Computed values

| Compound | Space group | Theory | Spin-splitting energy ΔE (VB) [meV] | CB spin splitting [meV] |
|---|---|---|---|---|
| C₁₇H₁₇N₃O₂ | Pc, no. 7 | r²SCAN+SOC | 0.00 | 0.00 |